First-principles data

| compound | space group | functional | result |
|---|---|---|---|
| AgNb(AsO4)2 | P-3m1 | r2SCAN | energy offset between the first and second valence bands 0.00 eV |
| SrTaSbO6 | P-31c | r2SCAN | magnitude of CQ(Ta) 856 MHz; highest Ta NQR frequency 183 MHz; electric field gradient Vzz at Sb 1.17 ×10²¹ V/m²; quadrupole asymmetry parameter for antimony 0.00; magnitude of CQ(Sb) 15.3 MHz; highest Sb NQR frequency 4.59 MHz |
| TiNbP (titanium niobium phosphide) | Pnma | r2SCAN | elastic modulus c44 112 GPa; elastic modulus c55 81.4 GPa; elastic modulus c66 126 GPa |
| LaMgSi | I4/mmm | r2SCAN | absorptive part ε2 of the interband dielectric function averaged from 800 to 2500 nm 24 |
| Y(HSO4)3·H2O | P-1 | HSE06 | calculated smallest direct band-gap energy Eg,dir 7.75 eV; calculated energy gap including spin-orbit interaction 7.75 eV |
| Y6CAs2 | P21/c | r2SCAN | calculated energy gap 0.00 eV |
| La-Ru-Sn compound La2RuSn4 | Amm2 | r2SCAN | absorptive part ε2 of the interband dielectric function averaged from 800 to 2500 nm 27 |
| KOH·4H2O | P21/c | r²SCAN+rVV10 | average Bader charge of K 0.89 e; average Bader charge of O -1.29 e; average Bader charge of H 0.62 e |